Simulation summary

With HSE06 hybrid DFT, we obtain for Zn on Ga's site next to Zr on Ga's site in beta-Ga2O3 (C2/m) (in its lowest form at each charge) (remark: not checked against measurements) an Ω$_{rel}$ at q = 0 of 12.2 Å^3, a slope of the defect formation energy versus biaxial strain in the (001) plane (tensile positive) for charge state 0 of -187 meV/% and a strain derivative of the defect formation energy under uniaxial tension along [100], charge state 0 of -44 meV/%.

Calculations on an ordered monolayer of the thiol C6HF5S (R-SH → RS* + H*, R = pentafluorophenyl, H* on a surface anion) on (001) face of bare monoclinic WO$_{3}$ (areal density 3.69 nm⁻², 2-molecule supercell) with rev-vdW-DF2 (remark: protons moved, so the layer isn't quite the equation's product) yield an average number of bonds between adsorbate and surface, N$_{b}$ of 1 per molecule and an average S–W bond length (molecule–surface) of 3.04 Å.

With HSE06 hybrid DFT, we obtain for Hf on Al's site next to interstitial H in θ-Al2O3 (C2/m) (charge +1, spin 1/2, on the Al site with 6 O at a mean 1.93 Å, about Cs symmetry, nucleus: Al with 6 O at 1.82 to 2.02 Å, 4.09 Å from the atom with the most spin, mean of 2 alike) (remark: this charge is never the stable one) a ²⁷Al quadrupolar coupling constant of -4.57 MHz, an asymmetry parameter of the electric-field-gradient (EFG) tensor of 0.23, a spin density integrated over the atom's Voronoi cell of 0.009 electrons, a s contribution to the site's PAW-sphere spin magnetisation of 0.005 electrons, a site-projected net spin of p character (PAW sphere) of 0.004 electrons and a N$_{d}$↑ − N$_{d}$↓ in the atom's PAW sphere of 0.001 electrons.

Calculations on the O atom (of those within 4 Å) whose 1s level changes most at an O vacancy holding one H (charge -1; with two electrons trapped on metals) in In-Ga-O in the amorphous phase (In:Ga at. ratio 3:1) with r2SCAN meta-GGA (remark: such values missed their lab check; a learned potential made the glass; most sites may ionize in a larger cell; some sites aren't minima in HSE06; some sites include a lasting rearrangement of the glass; most sites are probably less stable than at charge +1) yield a 18-site mean of the magnitude of C_Q = eQV_zz/h for O-17 of 3.76 MHz, a minimum magnitude of the ¹⁷O quadrupolar coupling constant C_Q over 18 sites of 1.62 MHz, a ¹⁷O C_Q magnitude (max of 18 sites) of 6.15 MHz, a 1σ variation over 18 sites in the unsigned ¹⁷O NMR quadrupolar coupling C_Q of 1.45 MHz, an average magnitude of C_Q = e²qQ/h for ¹⁷O over the 5 sites with a bonding environment of 2 In and 1 Ga of 4.79 MHz and a ¹⁷O quadrupole coupling constant magnitude C_Q averaged over the 7 sites where the ¹⁷O bonds to 3 In of 4.14 MHz.

Calculations on B interstitial at the coincidence-site interface between θ-CuAl$_{2}$(001) (Al-terminated) and WC-type TaN(0001) (Ta-terminated) (solute coverage 1 atom per 1.08 nm², 3:15 coincidence cell, 15° rotation, TaN strained 0.1% and -3.7%) with GGA-PBEsol (remark: the same calculation in r2SCAN missed its lab check; an idealized interface, with no sites tried inside the TaN; the fracture surfaces are metastable; may depend strongly on the coverage; the conductor would break within itself first) yield a change in Griffith work of interfacial separation per solute atom (Rice-Wang, negative if embrittling), solute on the CuAl$_{2}$ fracture surface of -0.33 eV.

Calculations on oxygen vacancy near the HfO$_{2}$/Si(001) interface (6.5 Å into the amorphous HfO2 from interface 1, the upper (001) face of Si against HfO2, total charge +1, reaction: H in the O vacancy → the vacancy + H on a nearby anion) with HISS + transition-state theory with a kT/h prefactor (remark: one path at one site in one model; not checked against measurements) yield a log10(k$_{f}$/s⁻¹) with zero-point energy correction at 125 °C of -19.4 and a log10(k$_{f}$/s⁻¹) with zero-point energy correction at 400 °C of -6.0.

With HSE06 on r²SCAN geometries, we obtain for the recoil ejection of H from the surface of (100)-oriented Ge slab with a 2×1 reconstruction and every dimer atom singly terminated by H (PKA: outermost H, H-Ge bonds to the surface: 1, polar angle 25° from the outward normal, random unblocked azimuth, 1.28 nm² cell, 0 K) (remark: the same calculation in r2SCAN missed its lab check on differences between elements' cohesive energies) an unrelaxed removal energy of neutral H (all atoms fixed) of 3.14 eV.

With rev-vdW-DF2, we obtain for SiBr adsorbed on the Si-terminated Mo$_{3}$Si(110) surface precovered with 17.7 Si atoms/nm² (slab area 1.35 × 10⁻¹⁴ cm² per cell) (remark: the surface itself rearranges; the search may have missed a lower arrangement of the layer) a q$_{Bader}$(ads) of -0.02 e, a work function shift upon adsorption of 0.04 eV and an upper end of the adsorbate's harmonic vibrational spectrum of 405 1/cm.

Calculations on interstitial Ta diffusion in zirconium boride (P6/mmm) with optB86b-vdW on r²SCAN geometries (remark: not checked against measurements; may not be converged with the cell's size) yield a dissolution energy of Ta at the rate-limiting saddle point (reference: bulk tantalum) of 14.72 eV.

With ωB97M-V/C-PCM//B3LYP-D4, we obtain for the aqueous cleavage of the Si-O bond of Si(C2H5)(CH3)2-OSiH3 (a cluster model of a silylated oxide or low-k film) by HF2⁻ (3 further explicit waters, etchant at 1 mol/L, associative path) (remark: this method missed its lab check) a Δ‡G at 25 °C (greatest increase from the reactants or any preceding local minimum) of 93.7 kJ/mol and a log₁₀(k$_{TST}$/s⁻¹) per bond (25 °C, [etchant] = 1 M) of -3.6.

Calculations on Tc on Hf's site in monoclinic HfO2 (P21/c) (charge -1, spin 1, about C1 symmetry, nucleus: Tc with 6 O at 2.00 to 2.23 Å, part of the defect and with the most spin) with r²SCAN on HSE06 geometries yield a spin density integrated over the atom's Voronoi cell of 1.672 electrons.

Calculations on an Y–N defect pair (Y$_\text{Al}$–N$_\text{i}$) in aluminium nitride (defect charge -1, Cs point symmetry) with RPBE at r²SCAN's lattice yield a d(N–N) at the defect of 1.496 Å.

Calculations on Ga diffusion via vacancies in hafnium mononitride (Fm-3m) (at a N lattice site with a paired N vacancy, rich limits bounded by the pure elements or by spontaneously forming vacancies, no competing compounds included) with optB86b-vdW on r²SCAN geometries (remark: the same calculation in r2SCAN missed its lab check; diffusion in real samples may be far faster) yield a Hf-rich activation energy for diffusion via equilibrium vacancies of 3.23 eV and a N-rich activation energy for diffusion via equilibrium vacancies of 4.89 eV.

Calculations on Si at the Σ3 (112)[1-10] CTB in BCC W (on W sites, solute coverage 1.36 atoms/nm²) with r²SCAN + Landauer transport (remark: this method missed its lab check on pure metals' clean boundaries; the functionals differ widely on the added resistance; may not be converged) yield a Δγ$_{GB}$ (specific resistance change from the clean GB) of 0.185 fΩ m², a resistance-area product of 1.18 fΩ m², a mean electron reflectivity of 49.7 % and an area-normalised Landauer conductance, G/A of 0.4213 ×10¹⁵ S/m².

Calculations on a Zn atom (neighbours O at 1.97, 2.02 and 2.12 Å; H at 1.61 Å; nearest metal Ga at 2.86 Å; 1.61 Å from the defect) at an O vacancy holding two H (charge 0; as two H on metals; the missing O was bonded to 1 Ga and 3 Zn; nearest metals Zn at 1.7 Å, Zn at 2.0 Å, Ga at 2.3 Å, Zn at 2.9 Å and Ga at 3.2 Å) in amorphous In-Ga-Zn-O (In:Ga:Zn = 1:3:2) with r²SCAN ΔSCF (remark: not checked against measurements; a learned potential made the glass) yield a Zn 2p core-level binding energy shift relative to the Zn average in the defect-free film of 0.68 eV.

Calculations on the gas-phase ligand exchange Ga(CH3)3 + SiCl(CH3)3 → Ga(CH3)2Cl + Si(CH3)4 with transition-state theory with Eckart tunneling on ωB97M-V//ωB97X-D3(BJ) (remark: not checked against measurements) yield a log₁₀ reaction probability per collision (100 °C, high-pressure limit) of -24.0, a log₁₀ reaction probability per collision (200 °C, high-pressure limit) of -20.2, a log₁₀ reaction probability per collision (300 °C, high-pressure limit) of -17.7 and a log₁₀ reaction probability per collision (400 °C, high-pressure limit) of -15.9.